GAM predicts that Al substituting for Tl in Sr2TlSbO6 (R-3) (1 in 4) has a theoretical width of the largest electronic gap close to E_F of 1.057 eV and a theoretical E_LUMO − E_HOMO of 1.057 eV. vdW-DF-cx gives a (001) slab of SrPdIn (Pnma, #62) (12.7 Å thick layer) a work function Φ of 1.89 eV. r2SCAN+D4 gives a (11-20) slab of BaMgAu2Al2 (P-3m1, #164) (9.0 Å thick layer) a surface energy σ of 0.95 J/m². r2SCAN meta-GGA gives a neutral Al_i center in V4AlSe8 (F-43m, #216) (26-atom simulation cell) (remark: doubtful) a largest displacement of a host atom of 0.284 Å. v2-sregTM predicts that Pt substituting for Pd (site 4 of 4) in Y2ZrPd9 (P4/mmm) (1 in 18) has a DOS near E_F (about ±0.4 eV) of 0.421 states/eV per atom. HISS+SOC gives a (010) slab of MgCdSe2 (Cm, #8) (4.3 Å thick layer) a theoretical min. direct gap of 3.680 eV. HSE06 hybrid DFT predicts that a S_P center in In3P2O8 (I-43d, #220) (1 out of 8) has a theoretical width of the largest electronic gap close to E_F of 4.143 eV and a theoretical E_LUMO − E_HOMO of 0.000 eV. HSEsol predicts that the (10-11) surface of MgHfO3 (R-3) (4.4 Å film) has an ionisation energy of 6.58 eV.